DFT results

Formula  Symmetry  System  Theory  Remark  Result
gas-phase dissociative electron attachment e⁻ + SiPhCl3 → SiCl3⁻ + Ph  -  -  B2GP-PLYP-D3(BJ)//ωB97X-D3(BJ)  not checked against measurements  reaction threshold energy from thermochemistry at 0 K 1.58 eV
sinoite (disilicon dinitride oxide)  -  N-on-O antisite defect paired with an O-site vacancy (NO–VO), charge 0, spin 1/2, about Cs symmetry, nucleus: N with 3 Si at 1.72 to 1.75 Å, 2.62 Å from the atom with the most spin, mean of 2 alike  HSE  -  isotropic part of the nitrogen-14 hyperfine tensor 8.89 MHz; nitrogen-14 anisotropic hyperfine parameter (A∥ − a)/2 3.20 MHz; ¹⁴N quadrupole coupling constant e²qQ/h -1.95 MHz; asymmetry parameter η 0.33; ∫(ρ↑ − ρ↓) dV over the atom's Voronoi cell 0.056 electrons; site-projected net spin of s character (PAW sphere) 0.004 electrons
Si-terminated fluorite NiSi2(111) / 4 atomic planes of bcc Ta(110) / Si-terminated fluorite NiSi2(111) junction  -  layers given from bottom to top, coincidence supercell of 5:8:5 surface cells, strain ≤ 1.2%, close-packed directions rotated by 25° then 25° from one crystal to the next, both leads in the same orientation  r²SCAN  an idealized interface  interlayer spacing (between the lower NiSi2 and the Ta) 2.08 Å; shortest Si–Ta distance across the interface between the lower NiSi$_2$ and the Ta layer 2.47 Å; shortest Ni–Ta distance across the interface between the lower NiSi$_2$ and the Ta layer 2.97 Å
chlorinated α-Al2O3(0001), with 5.1 terminal Cl and 5.1 bridging OH per nm²  -  -  PBEsol ΔSCF on r2SCAN+rVV10 geometries  its lab check passed, but had no case like this; its calibration, in a metal, may not carry over  bulk-like Al 2p3/2 binding energy at about 6 Å depth (vacuum-level reference, calibrated using one measured line) 80.93 eV
gas-phase reaction GaCp → Ga + Cp  -  -  a collision-limit estimate on ωB97M(2)//PBE0-D3(BJ)  not checked against measurements  log10 k$_∞$ (s⁻¹), upper bound, 200 °C -22.6; log10 k$_∞$ (s⁻¹), upper bound, 300 °C -15.6; log10 k$_∞$ (s⁻¹), upper bound, 400 °C -10.6
O-vacancy defect in low-density a-InGaZnO$_4$ (5.24 g cm⁻³)  -  structure 8, 168 atoms per cell, E$_F$ = E$_C$, μ = ½E(O$_2$)  r²SCAN  a learned potential made the glass; not checked against measurements; corrected for the glass's own relaxation  formation energy at the most stable site in charge state 0 2.66 eV
clean Cu(111) surface  -  reaction HfCl4 → HfCl3* + Cl* at a full inhibitor layer of butylphosphonic acid (bound by BuPO3H2 → PC4H10O3* + ½ H2; 5.4 per nm²), 1.48 nm² periodic slab, gas held at 10 Pa  transition-state theory on r2SCAN+rVV10  not checked against measurements; from a constrained structure, not a true saddle; the final products' energy is unknown; the inhibitors move aside, over an unknown barrier; the top may be a constrained point on the way into the layer; with estimated vibrations  log10 of the site-normalized net reaction rate in s⁻¹ at 150 °C, with competing channels neglected -30.6; log10 of the site-normalized net reaction rate in s⁻¹ at 250 °C, with competing channels neglected -24.6; log10 of the site-normalized net reaction rate in s⁻¹ at 350 °C, with competing channels neglected -20.6
aqueous ZrF$_3$-OZr(OH)$_3$ + H$_2$O$_2$ reaction (Zr–O cleaved, etchant O–O bond preserved, ZrO$_2$ cluster model)  -  3 additional explicit waters, etchant concentration 1 mol/L, via initial coordination of the entering group to the metal  LC-ωPBE-D3(BJ)/SMD//B3LYP-D4  this method missed its lab check; the metal has fewer neighbors than in many solids, so may react far more easily than its film; the metal may hold too few waters; ωB97M-V's barriers on metals are below measured ones; forms with a further bridge, which can be much lower, were left out  ΔG‡ at 25 °C (maximum rise in G from the reactants or any prior minimum) 44.7 kJ/mol; log10 of the pseudo-first-order Eyring rate constant per bond in s⁻¹ at 25 °C and 1 mol/L etchant 5.0
amorphous Ga$_2$O$_3$ (a-Ga$_2$O$_3$)  -  O atom (bonded to 3 Ga at 1.88 to 1.91 Å), defect-free, melt-quenched sample 4  r2SCAN with semicore states  such values missed their lab check; a learned potential made the glass  ¹⁷O QCC (C_Q) 6.05 MHz
wurtzite AlN  P63mc  Zr on Al's site, in its lowest form at each charge  HSE  not checked against measurements  relaxation volume for q = -1, E$_F$ at the VBM 10.9 Å³; defect relaxation volume in charge state -1 at E$_F$ = E$_{CBM}$ 3.9 Å³; dE_f/dε_∥ ((001) biaxial strain, tension positive, charge state -1, E$_F$ = E$_{VBM}$) -396 meV/%; dE_f/dε (uniaxial stress ∥ [100], tensile ε > 0, q = -1, E$_F$ = E$_{VBM}$) -141 meV/%
intermediate in the aqueous cleavage of the Si-Cl bond of SiCl3-Cl by HF2⁻  -  3 further explicit waters, etchant at 1 mol/L, associative path; at this point: adduct  ωB97M-V/SMD//B3LYP-D4  -  Si-Cl WBO (bond to leaving group) 0.80; partial charge on the central Si from IAO population analysis 1.29 e; IAO atomic charge on the departing Cl atom -0.38 e; Wiberg bond order (WBO) of the new silicon–fluorine bond 0.48
the aqueous cleavage of the Si-N bond of Si(NH2)2F-NHSiH3 (a cluster model of silicon nitride) by H2PO4⁻  -  3 further explicit waters, etchant at 1 mol/L, associative path  PBE0-D3(BJ)/SMD//B3LYP-D4  this method missed its lab check  Gibbs free energy of the reactant complex relative to the separated reactants at 25 °C 6.9 kJ/mol; free energy of TS1 (Si–O formation with H transfer) relative to the isolated reactants at 25 °C 22.7 kJ/mol; Gibbs free energy of the first intermediate (adduct) relative to the separated reactants at 25 °C -33.0 kJ/mol; Gibbs free energy of the second transition state (H transfer) relative to the separated reactants at 25 °C -7.4 kJ/mol; relative Gibbs energy of the adduct INT2 (25 °C, separated reactants as zero) -14.9 kJ/mol
amorphous ternary oxide containing indium and gallium in a mole ratio of 1 to 1  -  O atom (bonded to 2 In and 1 Ga; 2.76 Å from the defect) at interstitial H (charge +1; as a hydroxyl; nearest metals In at 2.7 Å, In at 2.7 Å, In at 2.7 Å, Ga at 3.0 Å and In at 3.3 Å)  r²SCAN  such values missed their lab check; a learned potential made the glass  ¹⁷O QCC (C_Q) -3.07 MHz; electric field gradient asymmetry parameter 0.81
diffusion of Ni along the Σ9 (221)[1-10] symmetric tilt grain boundary of fcc Ag  -  -  GGA-PBEsol  the same calculation in r2SCAN missed its lab check  activation enthalpy of diffusion in the [1-10] direction, including any defect formation enthalpy 0.85 eV; activation enthalpy of diffusion in the [11-4] direction, including any defect formation enthalpy 1.26 eV
gaseous AlH2(SiH3)⁺  -  doublet, cation of: dihydrido(silyl)aluminium  ωB97X-D3(BJ)  -  center-to-ligand Al-H separation 1.560 Å; r(Al-Si) 2.792 Å; θ_H-Al-H 150 °; H–Al–Si interatomic angle 105 °
aqueous cleavage of the Ge-O bond of Ge(OH)2F-OSiH3 (a cluster model of SiGe's oxide) by H2O2 (keeping its O-O bond)  -  3 added explicit waters, c(etchant) = 1 mol/L, along the associative path  ωB97M-V/SMD//B3LYP-D4  this method missed its lab check  electronic energy change from the isolated reactants to the product complex -31.4 kJ/mol